Q: What does LDA give for the (010) surface of CaH2PbO2Br2 (space group Cm) (9.7 Å film) (remark: doubtful: it includes the strain energy of another functional's geometry)?
A: The E_surf is 0.56 J/m2.

Q: What does PET-MAD-S 1.6 (machine-learned potential) give for the SnSi8C(010) surface (space group Cm, No. 8) (5.6 Å thick)?
A: The E_surf is 1.28 J/m2.

Q: What does optB88-vdW give for the BaSr2In3(101) surface (space group P4/mmm, No. 123) (7.7 Å thick) (remark: doubtful: it includes the strain energy of another functional's geometry)?
A: The E_surf is 0.72 J/m2.

Task: estimate the HISS result for the MgNb2Rh3(110) surface (space group P4/mmm, No. 123) (6.2 Å thick) (remark: doubtful: it includes the strain energy of another functional's geometry).
Answer: E_surf 2.16 J/m2

Q: What does AM05 give for the (110) surface of SrLa2 (space group I4/mmm) (7.9 Å film)?
A: The E_surf is 0.78 J/m2.

Q: What does PET-OMat-S (machine-learned potential) give for the Sr2Pt2In(010) surface (space group C2/c, No. 15) (5.9 Å thick)?
A: The E_surf is 0.75 J/m2.

Task: estimate the PBEsol result for the Ti6ZnTe2(10-10) surface (space group P-62m, No. 189) (6.1 Å thick).
Answer: E_surf 1.46 J/m2

Q: What does PET-OMAD-S (machine-learned potential) give for the LaIrPdGa2(100) surface (space group P4/nmm, No. 129) (6.4 Å thick)?
A: The E_surf is 1.16 J/m2.

Task: estimate the PET-OMAD-S+D3(BJ) (machine-learned potential) result for the LiLuSTe(11-20) surface (space group P3m1, No. 156) (12.2 Å thick).
Answer: E_surf 0.78 J/m2

Q: What does PBEsol give for the (10-10) surface of Zr6CN2 (space group P-31m) (9.8 Å film)?
A: The E_surf is 2.08 J/m2.

Q: What does SevenNet-l3i5 (machine-learned potential) give for the (100) surface of TaRh2Al (space group I4/mmm) (8.1 Å film)?
A: The E_surf is 1.90 J/m2.

Q: What does r2SCAN give for the MnPt3(0001) surface (space group P63/mmc, No. 194) (6.7 Å thick)?
A: The E_surf is 1.62 J/m2.

Q: What does MACE-MPA-0 (machine-learned potential) give for the Ag2Cu7(110) surface (space group Immm, No. 71) (6.3 Å thick)?
A: The E_surf is 1.04 J/m2.

Task: estimate the HSE12s result for the Y6N5F(010) surface (space group C2/m, No. 12) (5.2 Å thick) (remark: doubtful: it includes the strain energy of another functional's geometry).
Answer: E_surf 3.05 J/m2

Task: estimate the PBEsol result for the (110) surface of MoGaO4 (space group I41md) (9.2 Å film).
Answer: E_surf 0.82 J/m2

Task: estimate the PET-OMAD-S (machine-learned potential) result for a (001) slab of HgSe (mercury selenide) (space group Pmmn, No. 59) (12.8 Å thick).
Answer: E_surf 0.27 J/m2